Computed values

We ran r²SCAN+rVV10 on TiInCuTe$_3$ (Cmcm) and found that its g(E$_F$) is 0.16 per eV per atom.

We ran DFT-r2SCAN on Al$_2$PtZr$_6$ (P$\bar{6}$2m) and found that its computed band gap including spin-orbit coupling is 0.00 eV.